Calculations on ReMo₄ (C2/m) (biaxially strained by -1% in the (001) plane) with LAK yield a mean density of states in a window of roughly ±0.2 eV centred on EF of 0.708 states/eV per atom. Calculations on RuHfPb₂O₆ (I4/m) (+2.4% biaxial strain in (110), no Poisson relaxation) with PBE yield a mean density of states in a window of roughly ±0.2 eV centred on EF of 0.297 states/eV per atom, a spin polarisation near the Fermi level of -98.20 % and a maximum atom-resolved spin moment of 1.425 μ_B. Calculations on SnSi₄C₅ (P3m1) with PET-MAD-S 1.6 (machine-learned potential) yield an average volume per atom of 11.5 A^3/atom. Calculations on ZnO (F-43m) with rigid-ion Morse (force field) yield a total energy per atom referenced to the wurtzite (B4) structure of 20.66 meV/atom.